First-principles data

| Formula | Symmetry | System | Theory | log₁₀ σ_O (ionic, 1200 K, 2% of O sites vacant, value or upper limit) [log₁₀ of S/cm] | Arrhenius barrier E_act for O diffusion at a vacancy fraction of 2% on O sites, by MD with a DFT-corrected force field [eV] |
|---|---|---|---|---|---|
| CoO3Y | P2_1/m | element: O, temperature: 1200, vacancies: 2 | PET-MAD corrected by r²SCAN+U, by classical dynamics | -0.77 | 0.56 |